{"formula": "LaCrO3", "sg": "Pnma", "xc": "r²SCAN", "energy gain of the lowest magnetic state found (collinear or noncollinear) over the trial's own order [meV per magnetic atom]": 0.0, "stabilisation energy of non-collinear magnetic order at fixed crystal structure [meV per magnetic atom]": 0.0, "noncollinear (NCL) energy gain ΔE vs. the lowest collinear (CL) state [meV per magnetic atom]": 0.0, "stabilisation energy of non-coplanar magnetic order with respect to the lowest-energy planar or collinear order [meV per magnetic atom]": 0.0, "E_FM − E_min (minimum over collinear and non-collinear orders) [meV per magnetic atom]": 79.5, "magnetisation with non-collinear order allowed [T]": 0.00}
{"formula": "BaFe2O4", "sg": "Cmc21", "xc": "r²SCAN+U", "energy gain of the lowest magnetic state found (collinear or noncollinear) over the trial's own order [meV per magnetic atom]": 0.0, "stabilisation energy of non-collinear magnetic order at fixed crystal structure [meV per magnetic atom]": 0.0, "noncollinear (NCL) energy gain ΔE vs. the lowest collinear (CL) state [meV per magnetic atom]": 0.0, "stabilisation energy of non-coplanar magnetic order with respect to the lowest-energy planar or collinear order [meV per magnetic atom]": 0.0, "E_FM − E_min (minimum over collinear and non-collinear orders) [meV per magnetic atom]": 313, "magnetisation with non-collinear order allowed [T]": 0.00}
{"formula": "orthorhombic CsFeNa₂O₃", "sg": "Cmcm", "xc": "r²SCAN+U", "energy gain of the lowest magnetic state found (collinear or noncollinear) over the trial's own order [meV per magnetic atom]": 0.0, "stabilisation energy of non-collinear magnetic order at fixed crystal structure [meV per magnetic atom]": 0.0, "noncollinear (NCL) energy gain ΔE vs. the lowest collinear (CL) state [meV per magnetic atom]": 0.0, "stabilisation energy of non-coplanar magnetic order with respect to the lowest-energy planar or collinear order [meV per magnetic atom]": 0.0, "E_FM − E_min (minimum over collinear and non-collinear orders) [meV per magnetic atom]": 157, "magnetisation with non-collinear order allowed [T]": 0.00}
{"formula": "triclinic Fe₇O₈", "sg": "P1̄", "xc": "r²SCAN+U", "energy gain of the lowest magnetic state found (collinear or noncollinear) over the trial's own order [meV per magnetic atom]": 1.5, "stabilisation energy of non-collinear magnetic order at fixed crystal structure [meV per magnetic atom]": 0.0, "noncollinear (NCL) energy gain ΔE vs. the lowest collinear (CL) state [meV per magnetic atom]": 0.0, "stabilisation energy of non-coplanar magnetic order with respect to the lowest-energy planar or collinear order [meV per magnetic atom]": 0.0, "E_FM − E_min (minimum over collinear and non-collinear orders) [meV per magnetic atom]": 43, "magnetisation with non-collinear order allowed [T]": 0.00}